BaAg2SnS4 in P3121 by r2SCAN → ρ_calc 4.77 g/cm^3, signed distance to the hull of all other phases (positive above) 13 meV per atom, E_coh 3.76 eV atom⁻¹ [experimental value: BaAg2SnS4 (orthorhombic, I222): density 5.022 g/cm³ (X-ray density)]
YRh2Sn intermetallic in I4/mmm, no. 139 by r2SCAN → formation energy E_f of the most favorable swap defect between two different elements 1.52 eV
ReMn2B (rhenium manganese boride) in Cmcm, no. 63 by r2SCAN → net magnetization 0.00 μ_B/atom
barium tritelluride (100) in P-42_1m, no. 113 by r2SCAN → E_surf 0.27 J m⁻²
Sr3AlSb3 (strontium aluminum antimonide) in Cmce, no. 64 by r2SCAN+rVV10 → ρ_calc 4.56 g/cm^3, signed distance to the hull of all other phases (positive above) -25 meV per atom, E_coh 3.64 eV atom⁻¹ [experimental value: density 4.58 g/cm³ (orthorhombic, calculated from the unit cell, X-ray diffraction)]
MgZn2Te3 (magnesium zinc telluride) in Cc, no. 9, Cu_i by r2SCAN+rVV10, against HSE06's band edges → defect donor level below the conduction band edge 0.62 eV, acceptor ionisation energy (E_A − E_V) 1.96 eV, deepest defect energy level (above the VBM or below the CBM, whichever is closer) 0.62 eV
SnMg2SiAs4 (114) in I-4, no. 82 by r2SCAN+rVV10 → E_surf 0.84 J m⁻²
ScSeF in Cmcm by HSE06 → calculated band gap E_g 2.38 eV